Calculated properties

Task: estimate the r2SCAN result for LiHCl₂ (Pmn2₁, #31).
Answer: electronic permittivity by r2SCAN 2.75

Q: What does HSE06 give for cubic perovskite RbMgF3 (Pm-3m)?
A: The calculated band gap is 9.5 eV.